formula; space group; method; result
BeSnN2; Pna21; r²SCAN; "largest linear electro-optic coefficient 1.99 pm/V; maximum electro-optic figure of merit n³r 31.0 pm/V; largest n³r divided by the dielectric constant along the field 2.50 pm/V"
hexagonal BeNaSb; P63/mmc, hexagonal; r²SCAN; "avg. on-site spring constant k of Na 23 N/m; avg. on-site spring constant k of Be 106 N/m; avg. on-site spring constant k of Sb 128 N/m"
orthorhombic AlAg2F5; Immm, orthorhombic; r²SCAN; V/N 12.9 Å3/atom
tetragonal HfSr2O4; P42/ncm, tetragonal; r²SCAN; "average frequency weighted by the Sr partial VDOS 136 cm^-1; average frequency weighted by the Hf partial VDOS 170 cm^-1; average frequency weighted by the O partial VDOS 372 cm^-1"